crystal, symmetry, functional, "minimum optical mode frequency at Γ from a machine-learning force field (MLFF, imaginary modes negative) [cm⁻¹]", "ω_max(Γ) (MLIP, no LO-TO splitting) [cm⁻¹]", minimum phonon frequency over cell-doubling q-points with a machine-learned interatomic potential (negative values denote imaginary frequencies) [cm⁻¹], "frequency of the most unstable phonon mode with a machine-learned interatomic potential (negative, or 0 if all modes are stable) [cm⁻¹]", phonon ω_max (MLIP) [cm⁻¹], first moment of the normalised phonon DOS from a machine-learned potential [cm⁻¹]
MgNiAl5, "I4/mmm, no. 139", "PET-MAD, harmonic, on a structure that the potential relaxed and DFT didn't", 87, 370, 38, 0, 388, 224